Calculated properties

- Ca2Ir2Si2C (space group C2/m): r2SCAN volume-normalized absorption cross section of a small nanosphere in water (400–700 nm) 16 μm²/μm³, volume-normalized absorption cross section of a small nanosphere in water (700–1350 nm) 6.4 μm²/μm³
- tetragonal BaGaGeIr2 (space group I4mm): r2SCAN volume-normalized absorption cross section of a small nanosphere in water (400–700 nm) 16 μm²/μm³, volume-normalized absorption cross section of a small nanosphere in water (700–1350 nm) 6.2 μm²/μm³
- orthorhombic B2LaRh2 (space group Fddd): r2SCAN volume-normalized absorption cross section of a small nanosphere in water (400–700 nm) 12 μm²/μm³, volume-normalized absorption cross section of a small nanosphere in water (700–1350 nm) 7.9 μm²/μm³
- Y5Rh2Cu (space group I4/mcm): r2SCAN volume-normalized absorption cross section of a small nanosphere in water (400–700 nm) 19 μm²/μm³, volume-normalized absorption cross section of a small nanosphere in water (700–1350 nm) 5.4 μm²/μm³
- hexagonal Al3PtSc2 (space group P63/mmc): r2SCAN volume-normalized absorption cross section of a small nanosphere in water (400–700 nm) 17 μm²/μm³, volume-normalized absorption cross section of a small nanosphere in water (700–1350 nm) 5.3 μm²/μm³
- orthorhombic AlCa3Ni3 (space group Cmcm): r2SCAN volume-normalized absorption cross section of a small nanosphere in water (400–700 nm) 22 μm²/μm³, volume-normalized absorption cross section of a small nanosphere in water (700–1350 nm) 6.9 μm²/μm³
- monoclinic LaNi2 (space group C2/m): r2SCAN volume-normalized absorption cross section of a small nanosphere in water (400–700 nm) 14 μm²/μm³, volume-normalized absorption cross section of a small nanosphere in water (700–1350 nm) 4.4 μm²/μm³
- La3Ga4Ge4 (space group P2/m): r2SCAN volume-normalized absorption cross section of a small nanosphere in water (400–700 nm) 11 μm²/μm³, volume-normalized absorption cross section of a small nanosphere in water (700–1350 nm) 4.5 μm²/μm³
- monoclinic Ag4F3S (space group P2/c): r2SCAN volume-normalized absorption cross section of a small nanosphere in water (400–700 nm) 11 μm²/μm³, volume-normalized absorption cross section of a small nanosphere in water (700–1350 nm) 14 μm²/μm³
- cubic TaW7 (space group Im-3m): r2SCAN volume-normalized absorption cross section of a small nanosphere in water (400–700 nm) 11 μm²/μm³, volume-normalized absorption cross section of a small nanosphere in water (700–1350 nm) 4.6 μm²/μm³
- orthorhombic GeIr2Mg2 (space group Immm): r2SCAN volume-normalized absorption cross section of a small nanosphere in water (400–700 nm) 21 μm²/μm³, volume-normalized absorption cross section of a small nanosphere in water (700–1350 nm) 7.5 μm²/μm³
- Ba2AuAl2 (space group C2/c): r2SCAN volume-normalized absorption cross section of a small nanosphere in water (400–700 nm) 19 μm²/μm³, volume-normalized absorption cross section of a small nanosphere in water (700–1350 nm) 6.1 μm²/μm³
- β-MgPd3: r2SCAN volume-normalized absorption cross section of a small nanosphere in water (400–700 nm) 17 μm²/μm³, volume-normalized absorption cross section of a small nanosphere in water (700–1350 nm) 5.3 μm²/μm³
- Ba3Mg2Au4Ga2 (space group P-3m1): r2SCAN volume-normalized absorption cross section of a small nanosphere in water (400–700 nm) 35 μm²/μm³, volume-normalized absorption cross section of a small nanosphere in water (700–1350 nm) 6.0 μm²/μm³
- hexagonal ordered Ba0.5Sr0.5Pd2Ge (space group P-6m2): r2SCAN volume-normalized absorption cross section of a small nanosphere in water (400–700 nm) 34 μm²/μm³, volume-normalized absorption cross section of a small nanosphere in water (700–1350 nm) 3.6 μm²/μm³
- tetragonal AgNiSc2 (space group P4/mmm): r2SCAN volume-normalized absorption cross section of a small nanosphere in water (400–700 nm) 21 μm²/μm³, volume-normalized absorption cross section of a small nanosphere in water (700–1350 nm) 11 μm²/μm³
- MgAg2Ga2 (space group R-3m): r2SCAN volume-normalized absorption cross section of a small nanosphere in water (400–700 nm) 8.0 μm²/μm³, volume-normalized absorption cross section of a small nanosphere in water (700–1350 nm) 3.7 μm²/μm³
- cubic Ni2TaZn (space group Fm-3m): r2SCAN volume-normalized absorption cross section of a small nanosphere in water (400–700 nm) 11 μm²/μm³, volume-normalized absorption cross section of a small nanosphere in water (700–1350 nm) 7.8 μm²/μm³
- AcGa (space group Cmcm): r2SCAN volume-normalized absorption cross section of a small nanosphere in water (400–700 nm) 14 μm²/μm³, volume-normalized absorption cross section of a small nanosphere in water (700–1350 nm) 5.6 μm²/μm³
- trigonal ordered Sr0.5Ca0.5CuSb (space group P-3m1): r2SCAN volume-normalized absorption cross section of a small nanosphere in water (400–700 nm) 13 μm²/μm³, volume-normalized absorption cross section of a small nanosphere in water (700–1350 nm) 0.41 μm²/μm³
- rock-salt gadolinium mononitride: r2SCAN volume-normalized absorption cross section of a small nanosphere in water (400–700 nm) 11 μm²/μm³, volume-normalized absorption cross section of a small nanosphere in water (700–1350 nm) 4.7 μm²/μm³
- tetragonal Ca2IrPd3Si4 (space group P-4m2): r2SCAN volume-normalized absorption cross section of a small nanosphere in water (400–700 nm) 27 μm²/μm³, volume-normalized absorption cross section of a small nanosphere in water (700–1350 nm) 4.9 μm²/μm³
- tetragonal CuGa3Y (space group I-4m2): r2SCAN volume-normalized absorption cross section of a small nanosphere in water (400–700 nm) 12 μm²/μm³, volume-normalized absorption cross section of a small nanosphere in water (700–1350 nm) 4.7 μm²/μm³
- cubic Al4CePu (space group F-43m): r2SCAN volume-normalized absorption cross section of a small nanosphere in water (400–700 nm) 13 μm²/μm³, volume-normalized absorption cross section of a small nanosphere in water (700–1350 nm) 4.7 μm²/μm³
- orthorhombic Bi3Zr (space group Cmcm): r2SCAN+rVV10 volume-normalized absorption cross section of a small nanosphere in water (400–700 nm) 11 μm²/μm³, volume-normalized absorption cross section of a small nanosphere in water (700–1350 nm) 3.9 μm²/μm³
- rhombohedral Ru4TaV3 (space group R-3m): r2SCAN volume-normalized absorption cross section of a small nanosphere in water (400–700 nm) 7.6 μm²/μm³, volume-normalized absorption cross section of a small nanosphere in water (700–1350 nm) 3.7 μm²/μm³
- La2Pd4Zn3Ge (space group P-4m2): r2SCAN volume-normalized absorption cross section of a small nanosphere in water (400–700 nm) 23 μm²/μm³, volume-normalized absorption cross section of a small nanosphere in water (700–1350 nm) 5.0 μm²/μm³
- tetragonal PdRu4Ti5 (space group P4/mmm): r2SCAN volume-normalized absorption cross section of a small nanosphere in water (400–700 nm) 7.6 μm²/μm³, volume-normalized absorption cross section of a small nanosphere in water (700–1350 nm) 4.3 μm²/μm³
- monoclinic Rb2Se3Te2 (space group C2/m): r2SCAN+rVV10 volume-normalized absorption cross section of a small nanosphere in water (400–700 nm) 27 μm²/μm³, volume-normalized absorption cross section of a small nanosphere in water (700–1350 nm) 4.1 μm²/μm³
- hexagonal Ga2Pd3Y (space group P6/mmm): r2SCAN volume-normalized absorption cross section of a small nanosphere in water (400–700 nm) 23 μm²/μm³, volume-normalized absorption cross section of a small nanosphere in water (700–1350 nm) 5.5 μm²/μm³
- Nb2WGa2 (space group P4/mbm): r2SCAN volume-normalized absorption cross section of a small nanosphere in water (400–700 nm) 11 μm²/μm³, volume-normalized absorption cross section of a small nanosphere in water (700–1350 nm) 5.1 μm²/μm³
- hexagonal FeGa2Sc6 (space group P-62m): r2SCAN volume-normalized absorption cross section of a small nanosphere in water (400–700 nm) 19 μm²/μm³, volume-normalized absorption cross section of a small nanosphere in water (700–1350 nm) 6.8 μm²/μm³